compound, space group, method, C13 [GPa], C33 [GPa], C44 [GPa], ν (Hill average), Vickers hardness (empirical model) [GPa], longitudinal sound speed in the polycrystalline material [km/s]
Ga4AlN5, R3m, PBEsol, 86.66, 399.2, 93.02, 0.262, 16.29, 7.750